[transition-state theory on r2SCAN+rVV10] amorphous Al2O3 with 7.2×10¹⁴ OH/cm², Si2H6 adsorbed, lateral cell area: 1.11 nm² (remark: not checked against measurements; includes a surface proton's move; one patch of a glass that a learned potential made; the slab has a lower form): Arrhenius parameter Ea of molecular desorption at 250 °C = 0.54 eV, log10 A (s⁻¹), molecular desorption, 250 °C = 16.0, log10 of the first-order rate constant for molecular desorption in s⁻¹ at 150 °C = 9.6, log10 of the first-order rate constant for molecular desorption in s⁻¹ at 250 °C = 10.8, log10 of the first-order rate constant for molecular desorption in s⁻¹ at 350 °C = 11.6, log10 of the first-order rate constant for molecular desorption in s⁻¹ at 450 °C = 12.2
[transition-state theory on HSE06-D3(BJ)//r2SCAN+rVV10] amorphous SiO2 with 4.1×10¹⁴ OH/cm², bis(cyclopentadienyl)dimethylhafnium adsorbed on a full inhibitor layer of bis(dimethylamino)dimethylsilane (bound by SiMe2(NMe2)2 + H* → SiC4H12N* + C2H7N; 2.1 per nm²), less one molecule per cell,, lateral cell area: 1.45 nm² (remark: not checked against measurements; one patch of a glass that a learned potential made; the reference layer relaxed to a lower form; the slab has a lower form; with estimated vibrations): Arrhenius parameter Ea of molecular desorption at 250 °C = 0.82 eV, log10 of the first-order rate constant for molecular desorption in s⁻¹ at 150 °C = 8.0, log10 of the first-order rate constant for molecular desorption in s⁻¹ at 250 °C = 9.9, log10 of the first-order rate constant for molecular desorption in s⁻¹ at 350 °C = 11.1
[transition-state theory on rev-vdW-DF2//r2SCAN+rVV10] bare Ru(0001), TiCl4 adsorbed on a full inhibitor layer of aniline (bound by aniline → C6H6N* + ½ H2; 1.9 per nm²), less one molecule per cell,, 1.57 nm² cell (remark: not checked against measurements; with estimated vibrations): Arrhenius parameter Ea of molecular desorption at 250 °C = 2.84 eV, log10 of the first-order rate constant for molecular desorption in s⁻¹ at 150 °C = -16.4, log10 of the first-order rate constant for molecular desorption in s⁻¹ at 250 °C = -9.9, log10 of the first-order rate constant for molecular desorption in s⁻¹ at 350 °C = -5.5
[transition-state theory on optB88-vdW//r2SCAN+rVV10] amorphous Si3N4 with 4.3 NH2 and 4.3 NH per nm², BCl3 adsorbed, 1.16 nm² cell (remark: not checked against measurements; includes a surface proton's move; one patch of a glass that a learned potential made; the slab has a lower form): Arrhenius parameter Ea of molecular desorption at 250 °C = 1.69 eV, log10 of the first-order rate constant for molecular desorption in s⁻¹ at 150 °C = -2.7, log10 of the first-order rate constant for molecular desorption in s⁻¹ at 250 °C = 1.1, log10 of the first-order rate constant for molecular desorption in s⁻¹ at 350 °C = 3.7, log10 of the first-order rate constant for molecular desorption in s⁻¹ at 450 °C = 5.6
[transition-state theory on r2SCAN+rVV10] bare Mo(110) surface, MoCl5 adsorbed on a full inhibitor layer of butylphosphonic acid (bound by BuPO3H2 → PC4H10O3* + ½ H2; 5.9 per nm²), less one molecule per cell,, lateral cell area: 1.54 nm² (remark: not checked against measurements; each molecule is taken to wait as the bound ion; the adsorbed precursor is ionized, so this holds only at about one per cell; the reference layer relaxed to a lower form; with estimated vibrations): Arrhenius parameter Ea of molecular desorption at 400 °C = 2.17 eV, log10 A (s⁻¹), molecular desorption, 400 °C = 16.8, log10 of the first-order rate constant for molecular desorption in s⁻¹ at 250 °C = -4.1, log10 of the first-order rate constant for molecular desorption in s⁻¹ at 400 °C = 0.6, log10 of the first-order rate constant for molecular desorption in s⁻¹ at 550 °C = 3.6
[transition-state theory on optB88-vdW//r2SCAN+rVV10] bare W(110) surface, tetrakis(dimethylamido)hafnium adsorbed on a full inhibitor layer of CF3COOH (bound by CF3COOH → C2OF3* + O* + ½ H2; 3.4 per nm²), less one molecule per cell,, lateral cell area: 1.48 nm² (remark: not checked against measurements; the adsorbed precursor is ionized, so this holds only at about one per cell; with estimated vibrations): Arrhenius parameter Ea of molecular desorption at 250 °C = 1.56 eV, log10 of the first-order rate constant for molecular desorption in s⁻¹ at 150 °C = 0.5, log10 of the first-order rate constant for molecular desorption in s⁻¹ at 250 °C = 4.1, log10 of the first-order rate constant for molecular desorption in s⁻¹ at 350 °C = 6.5
[transition-state theory on HSE06-D3(BJ)//r2SCAN+rVV10] amorphous HfO2 with 6.7 OH per nm², (cyclopentadienyl)tris(dimethylamido)hafnium adsorbed on a full inhibitor layer of butylamine (bound by BuNH2 + OH* → C4H10N* + H2O; 4.2 per nm²), less one molecule per cell,, 1.19 nm² cell (remark: not checked against measurements; one patch of a glass that a learned potential made; with estimated vibrations): Arrhenius parameter Ea of molecular desorption at 250 °C = 0.74 eV, log10 of the first-order rate constant for molecular desorption in s⁻¹ at 150 °C = 10.3, log10 of the first-order rate constant for molecular desorption in s⁻¹ at 250 °C = 12.0, log10 of the first-order rate constant for molecular desorption in s⁻¹ at 350 °C = 13.1